First-principles data

At the DFT (r2SCAN) level, NbPd3 intermetallic [P6_3/mmc, No. 194] shows an elastic stiffness constant C33 of 349.6 GPa, an elastic stiffness constant C44 of 61.03 GPa, a VRH Poisson's ratio of 0.322, a polycrystalline longitudinal sound velocity of 5.422 km s⁻¹, a transverse elastic wave velocity in the polycrystal of 2.779 km s⁻¹ and a θ_D from the mean sound velocity of 373.3 K. According to DFT (PBEsol), an arsenic-for-bismuth substitution (As_Bi) in NiBi2 intermetallic [Pa-3, No. 205] (1 of 16 replaced) has a substitution energy E_sub of -0.10 eV. At the rVV10 level, Sn5PbSe8 [C2/m] shows a calculated electronic band gap of 0.00 eV. According to r2SCAN-L, Zr substituting for Ti in Ti2O3 [Immm] (12.5% Zr) has a density of electronic states g(E) within roughly 0.4 eV on either side of the Fermi level of 0.509 states/eV per atom. According to PET-OMat-S (machine-learned potential), Sc5Pd4Au intermetallic [P4/mmm, No. 123] has an elastic stiffness constant C44 of 44.82 GPa, a VRH Poisson's ratio of 0.360, a polycrystalline longitudinal sound velocity of 4.494 km s⁻¹, a transverse elastic wave velocity in the polycrystal of 2.101 km s⁻¹ and a θ_D from the mean sound velocity of 266.0 K. At the DD-r2SCANH level, the neutral lithium vacancy (V_Li) in lithium strontium orthosilicate [I-42m, No. 121] (supercell of 32 atoms) shows a calculated largest gap near E_F of 7.162 eV, a calculated E_LUMO − E_HOMO of 1.030 eV, a total spin magnetic moment of the cell of 1 Bohr magnetons and a maximum local spin moment of 0.174 Bohr magnetons. According to r2SCAN+SOC, ScTiNi [Pnma] has a density of electronic states g(E) within roughly 0.4 eV on either side of the Fermi level of 0.726 states/eV per atom. At the r2SCAN+SOC level, Sn4S7Te [Pm] shows a density of electronic states g(E) within roughly 0.4 eV on either side of the Fermi level of 0.085 states/eV per atom. According to DFT (r2SCAN), a neutral arsenic-on-indium antisite defect (As_In) in indium gallium aluminum arsenide (In2Ga2AlAs5) [I-4m2, No. 119] (30 atoms per supercell, pure elements as reference) has a defect formation enthalpy ΔH_f of 2.11 eV. At the r2SCAN+SOC level, a neutral copper-on-palladium antisite defect (Cu_Pd) in CaLaPdCu intermetallic [F-43m, No. 216] (32 atoms per supercell, pure elements as reference) (remark: doubtful: it includes the strain energy of another functional's geometry) shows a defect formation enthalpy ΔH_f of 1.31 eV. At the r2SCAN+SOC level, the (110) surface of Heusler ScPd2In [Fm-3m] (4.6 Å film) shows a density of electronic states g(E) within roughly 0.2 eV on either side of the Fermi level of 0.514 states/eV per atom. At the HSE12s level, the (110) surface plane of Ag4Al3 intermetallic [C2/m, No. 12] (8.3 Å thin film) shows a calculated electronic band gap of 0.00 eV. At the PBEsol+DMFT level, Cu3Au-type InNi3 shows a highest long-lived on-site d-electron moment in the paramagnetic (PM) phase of 0.193 Bohr magnetons, a largest instantaneous d-shell magnetic moment of 0.998 Bohr magnetons and a mass enhancement m*/m of 1.857. According to DFT (r2SCAN), YLu3As2SbBi [Pm, No. 6] has a mean atomic volume of 26.2 Å³/atom. At the DFT (PBEsol) level, the neutral oxygen vacancy (V_O) (site 2 of 3) in a sheet of copper germanate (supercell of 30 atoms) (remark: not the ground state; doubtful) shows an E_vac − E_VBM of 6.40 eV. At the MS1 level, sodium barium tantalum oxide (NaBa2Ta3O9) [P-3m1, No. 164] shows a density of electronic states g(E) within roughly 0.4 eV on either side of the Fermi level of 0.193 states/eV per atom.